We ran DFT-r2SCAN on orthorhombic Cr1 Ni1 S4 Ti1 in Imma, No. 74 and found that its total magnetic moment per atom is 0.28 μB/atom.

We ran DFT-r2SCAN on orthorhombic Ir1 S5 Y7 in Cmc2₁, No. 36 and found that its total magnetic moment per atom is 0.02 μB/atom.

When monoclinic Cl7 Ir1 K3 in Cm, No. 8 is calculated with r²SCAN+rVV10, the total magnetic moment per atom is 0.00 μB/atom.

When monoclinic Cu1 La1 O6 Ru1 Sr1 in Pc, No. 7 is calculated with r²SCAN+U, the total magnetic moment per atom is 0.00 μB/atom.

We ran DFT-r2SCAN on hexagonal Ba4 O12 Ru3 Sr1 in P6₃mc, No. 186 and found that its total magnetic moment per atom is 0.10 μB/atom.

We ran DFT-r2SCAN on monoclinic Nb2 S3 in C2/m, No. 12 and found that its total magnetic moment per atom is 0.02 μB/atom.

When monoclinic Cr1 Gd2 Mn1 O6 in P2₁/c, No. 14 is calculated with r²SCAN+U, the total magnetic moment per atom is 0.70 μB/atom.

When Co5InGa4 in P4/mmm is calculated with DFT-r2SCAN, the total magnetic moment per atom is 0.00 μB/atom.

When orthorhombic Mg2 Sc4 Zr1 in Cmmm, No. 65 is calculated with DFT-r2SCAN, the total magnetic moment per atom is 0.00 μB/atom.

We ran DFT-r2SCAN on tetragonal Ba1 Ir1 La1 Sr2 in P4/mmm, No. 123 and found that its total magnetic moment per atom is 0.00 μB/atom.

We ran DFT-r2SCAN on orthorhombic Al2 Ce1 Pt1 in Cmcm, No. 63 and found that its total magnetic moment per atom is 0.00 μB/atom.

When Nb2FePt9 in P4/mmm is calculated with DFT-r2SCAN, the total magnetic moment per atom is 0.00 μB/atom.

When monoclinic Ag1 I4 V1 in C2/m, No. 12 is calculated with r²SCAN+U+rVV10, the total magnetic moment per atom is 0.33 μB/atom.

We ran DFT-r2SCAN on orthorhombic Ba2 Ga3 Pt1 in Pmm2, No. 25 and found that its total magnetic moment per atom is 0.00 μB/atom.

When tetragonal Ca2 Co1 N1 Pt1 in P4/mmm, No. 123 is calculated with DFT-r2SCAN, the total magnetic moment per atom is 0.00 μB/atom.

When cubic Ni4 Pd1 Pt1 in F-43m, No. 216 is calculated with DFT-r2SCAN, the total magnetic moment per atom is 0.55 μB/atom.

When Cu3(SeO3)2Cl2 in C2/m is calculated with r²SCAN+rVV10, the total magnetic moment per atom is 0.00 μB/atom.

We ran DFT-r2SCAN on hexagonal Ge9 La15 O1 in P6₃mc, No. 186 and found that its total magnetic moment per atom is 0.11 μB/atom.

We ran DFT-r2SCAN on hexagonal Ag1 Nb3 Se6 in P6₃/mcm, No. 193 and found that its total magnetic moment per atom is 0.00 μB/atom.

When Co3PtSe8 in C2/m is calculated with r²SCAN+rVV10, the total magnetic moment per atom is 0.00 μB/atom.

We ran r²SCAN+rVV10 on rhombohedral Br6 Eu1 Na3 in R3, No. 146 and found that its total magnetic moment per atom is 0.60 μB/atom.

When tetragonal Pu5 Ru3 in I4/mcm, No. 140 is calculated with DFT-r2SCAN, the total magnetic moment per atom is 3.23 μB/atom.

When trigonal Ca1 Cl6 Cs1 Np1 in P-31c, No. 163 is calculated with r²SCAN+rVV10, the total magnetic moment per atom is 0.44 μB/atom.

We ran DFT-r2SCAN on hexagonal Ge2 Hf6 Mn1 in P-62m, No. 189 and found that its total magnetic moment per atom is 0.29 μB/atom.